Simulation summary

Task: estimate the GGA-PBEsol result for Rb4Au2HCl (space group No. 10).
Answer: formation energy -0.55 eV/atom

Q: What does GGA-PBEsol give for CdSnAsSb (space group No. 160) (+4.5% uniaxial strain along [0001])?
A: The minimum optical phonon frequency ω_min at the Γ point (imaginary modes negative) is 38.71 1/cm.